Computed values

Within DFT (r2SCAN), Ga$_{4}$Co$_{3}$ (C2/m) is found to have a minimum Co–Ga interatomic distance of 2.39 angstrom and a d$_{NN}$(Co–Co) of 2.49 angstrom.
Within DFT (r2SCAN), AuPt$_{5}$Fe$_{4}$ (P4/mmm) is found to have an interband ε$_{2}$ at 3 eV of 15 and an interband ε$_{2}$ at 5 eV of 6.4.
Within DFT (r2SCAN), Fe$_{5}$W (P4/mmm) is found to have a W-site V$_{zz}$ of 8.05 ×10²¹ V/m² and an EFG asymmetry parameter η at the W site of 0.00.
GaInAu$_{3}$Ag (P2$_{1}$/m) was studied in DFT (r2SCAN), where its plasma energy equals 6.38 eV, its RMS Fermi velocity equals 10.5 ×10⁵ m/s, its figure of merit ρ$_{0λ}$ equals 13.4 ×10⁻¹⁶ Ω m², its minimum unscreened plasma frequency equals 5.95 eV, its maximum plasma frequency equals 6.60 eV and its ρλ product along the best axis equals 12.4 ×10⁻¹⁶ Ω m².